| Compound | Space group | Case | Functional | Remark | Result |
|---|---|---|---|---|---|
| Ca<sub>2</sub>Fe<sub>2</sub>Ge<sub>2</sub>N | #12 | O<sub>N</sub>, 1 in 4 | r2SCAN+rVV10 | - | density of states within about 0.4 eV of the Fermi energy 0.513 states/eV per atom; degree of spin polarisation around E<sub>F</sub> -23.99 %; cell spin magnetic moment 22.7 μ_B; largest single-site spin moment (m<sub>max</sub>) 2.771 μ_B |
| InAl<sub>2</sub>P<sub>2</sub>Sb | #119 | - | PET-OMAD-S (machine-learned potential) | without LO-TO splitting | highest phonon wavenumber at q = 0 (without LO–TO splitting) 388 1/cm |
| Fe<sub>3</sub>Al<sub>2</sub>Si | #194 | (10-10) slab, 4.1 Å film | r2SCAN | - | calculated E<sub>gap</sub> 0.00 eV |
| MgHfSn<sub>2</sub> | #166 | (10-10) slab, 5.7 Å film | r2SCAN | doubtful | density of states within about 0.2 eV of the Fermi energy 0.515 states/eV per atom |
| AuIn<sub>2</sub>Sn<sub>2</sub>Sb | #166 | (11-20) slab, 5.4 Å film | PET-OMat-S (machine-learned potential) | - | surface energy σ 0.23 J m⁻² |
| RbLiCd<sub>3</sub>O<sub>4</sub> | #8 | (010) slab, 7.3 Å film | HSE06 | - | calculated direct band gap 2.268 eV |
| Ti<sub>3</sub>Ru | #63 | - | OFR2 | - | density of states within about 0.2 eV of the Fermi energy 0.949 states/eV per atom |
| Ru<sub>4</sub>Al | #87 | - | r2SCAN | - | density of states within about 0.4 eV of the Fermi energy 1.132 states/eV per atom |